{"formula": "[Cr(OH)(H2O)4]+ in aqueous media", "case": "square pyramidal, quintet", "xc": "ωB97M-V/SMD//B3LYP-D4 with no outer waters", "HOMO energy [eV]": -8.147, "LUMO energy (may be a diffuse state) [eV]": 0.322, "continuum solvation energy [kJ/mol]": -365.4, "dipole moment (about the center of mass) [D]": 9.44}
{"formula": "[PtCl3(H2O)]⁻(aq)", "case": "square-planar geometry, singlet state", "xc": "ωB97M-V/SMD//B3LYP-D4 with no outer waters", "HOMO energy [eV]": -8.670, "LUMO energy (may be a diffuse state) [eV]": 0.276, "continuum solvation energy [kJ/mol]": -247.2, "dipole moment (about the center of mass) [D]": 9.06}
{"formula": "[NbO(C2O4)(OH)(H2O)2] in water", "case": "distorted octahedral, singlet, ligand bound by 2 carboxyl O; ligand, in any protonation state: oxalate", "xc": "ωB97M-V/SMD//B3LYP-D4 with no outer waters", "HOMO energy [eV]": -10.309, "LUMO energy (may be a diffuse state) [eV]": 0.158, "continuum solvation energy [kJ/mol]": -225.4, "dipole moment [D]": 19.61}
{"formula": "[Zn(HCO3)(OH)(H2O)3] in water", "case": "trigonal bipyramidal, singlet, ligand bound by 1 O, protonated at O; ligand, in any protonation state: carbonate", "xc": "ωB97M-V/SMD//B3LYP-D4 with no outer waters", "HOMO energy [eV]": -10.185, "LUMO energy (may be a diffuse state) [eV]": 0.517, "continuum solvation energy [kJ/mol]": -146.0, "dipole moment [D]": 7.08}
{"formula": "[La(C2H4O7P2)(H2O)5]⁻(aq)", "case": "distorted dodecahedral, singlet, ligand bound by 3 phosphoryl O, protonated at alcohol O; ligand, in any protonation state: 1-hydroxyethane-1,1-diphosphonate", "xc": "ωB97M-V/SMD//B3LYP-D4 with no outer waters", "HOMO energy [eV]": -8.826, "LUMO energy (may be a diffuse state) [eV]": 0.427, "continuum solvation energy [kJ/mol]": -710.8, "dipole moment (about the center of mass) [D]": 39.58}
{"formula": "[GeF(OH)4]⁻(aq)", "case": "trigonal-bipyramidal coordination, total spin 0", "xc": "ωB97M-V/SMD//B3LYP-D4 with no outer waters", "HOMO energy [eV]": -10.603, "LUMO energy (may be a diffuse state) [eV]": 0.686, "continuum solvation energy [kJ/mol]": -304.4, "dipole moment (about the center of mass) [D]": 7.43}
{"formula": "aqueous [Ti(H3SiO4)(OH)5]²⁻", "case": "octahedral, singlet, ligand bound by 1 O, protonated at O ×3; ligand, in any protonation state: silicate", "xc": "ωB97M-V/SMD//B3LYP-D4 with no outer waters", "HOMO energy [eV]": -9.763, "LUMO energy (may be a diffuse state) [eV]": 0.760, "continuum solvation energy [kJ/mol]": -850.5, "dipole moment (about the center of mass) [D]": 2.87}
{"formula": "aqueous [Sn(C2H3N3)(OH)(H2O)2]⁺", "case": "distorted seesaw, singlet, ligand bound by 1 ring N, protonated at ring N; ligand, in any protonation state: 1,2,4-triazole", "xc": "ωB97M-V/SMD//B3LYP-D4 with no outer waters", "HOMO energy [eV]": -9.411, "LUMO energy (may be a diffuse state) [eV]": 0.724, "continuum solvation energy [kJ/mol]": -284.6, "dipole moment (about the center of mass) [D]": 10.12}